First-principles data

PBE gives Li2BaSi [Pmmn] an electronic DOS in a window of about ±0.2 eV centered on the Fermi energy of 0.118 states/eV per atom.
PET-OMat-S+D3(BJ) (machine-learned potential) predicts that substitutional gallium on the tin site in ordered Sn0.25Si0.75C [P3m1] (biaxially strained by +1.5% in the ordered crystal's own (0001) plane, 1 out of 4) has a substitution energy E_sub of -0.6 eV.
r2SCAN gives the (11-20) surface of CoAl3 [R-3m] (4.2 Å film) (remark: doubtful: it includes the strain energy of another functional's geometry) a surface energy of 1.4 J/m².
PBEsol predicts that ordered Mn2RuSi0.25Ge0.75 [P-43m] (remark: doubtful) has a volumetric mass density of 9.288 g/cm³, an average nearest-neighbor distance of 2.497 angstrom, a cell length a of 5.797 angstrom, an average nearest-neighbor distance around Si (CN = 8) of 2.486 angstrom and an average nearest-neighbor distance around Ge (CN = 8) of 2.518 angstrom.